| Formula | Case | Functional | Remark | Axial ⁹¹Zr hyperfine coupling b (A∥ = a + 2b) [MHz] |
|---|---|---|---|---|
| baddeleyite (ZrO2) | Cl substituting for O complexed with Ta substituting for Zr, charge 0, spin 1, on the O site with 3 Zr at a mean 2.09 Å, about C1 symmetry, nucleus: Zr with 7 O at 2.05 to 2.28 Å, 3.19 Å from the atom with the most spin | HSE06 hybrid DFT | hardly checked against measurements for such a metal; the isotropic part lacks core polarization | -1.00 |